First-principles data

Task: estimate the PBEsol result for Sc2CS (space group R3m) (biaxially strained by -1% in the (0001) plane) (remark: doubtful: the gap is so narrow that the bands may be crossed or inverted).
Answer: calculated band gap 0.03 eV

Q: What does PET-MAD-S 1.6 (machine-learned potential) give for Mg2AuN (space group R3m)?
A: The wavenumber of the lowest-lying optical phonon at the Brillouin zone centre (negative if imaginary) is 85.56 cm-1.

Task: estimate the r²SCAN result for BeAg2SnTe2Se2 (space group C2) (remark: doubtful).
Answer: electron effective mass m* 0.11 m0

Q: What does r²SCAN give for Ti2ZnNi3Al2 (space group P-4m2)?
A: The phonon-limited basal-plane resistivity at room temperature is 53.51 μΩ·cm, the ρ_ph(300 K) along c is 52.70 μΩ·cm, the electron-phonon coupling strength λ is 0.593 and the electronic MFP λ_e (T = 300 K) is 2.788 nm.